Computed values

| Compound | Space group | Case | experiment | Method | Remark | Result |
|---|---|---|---|---|---|---|
| Ge3Si5 | Amm2, no. 38 | neutral Si interstitial (Si(i)), biaxially strained by +4.5% in the (001) plane, supercell of 32 atoms, germanium-rich | - | DFT (PBEsol) | doubtful | formation energy 2.6 eV |
| In6Se5S | Cm, no. 8 | - | - | r2SCAN+rVV10 | - | volume per atom 29 Å^3/atom |
| Ni2PAs(11-20) slab | P-6m2, no. 187 | 7.0 Å thick layer | - | r2SCAN meta-GGA | - | WF 5.2 eV |
| Ni | - | (0001) thin film, about 12 Å thick, with gold in place of the outermost nickel | - | DFT-LDA | - | WF 5.4 eV |
| Ga2AlPAs2(010) slab | Cm, no. 8 | 5.9 Å thick layer | - | r2SCAN meta-GGA | - | specific surface energy 0.9 J/m² |
| sinoite (Si2N2O) | - | - | formation enthalpy -887.5 kJ/mol (sinoite, 298.15 K) | r2SCAN meta-GGA | - | formation energy from the elements -1.8 eV per atom |
| HfPdSi(010) slab | Pnma, no. 62 | 5.8 Å thick layer | - | DFT (PBEsol) | - | WF 4.5 eV |
| LaCu2 | P6/mmm, no. 191 | substitutional Na impurity at the La site (Na(La)), 1 out of 12 | - | MACE-MPA-0 (machine-learned potential) | - | substitution energy E_sub 1.6 eV |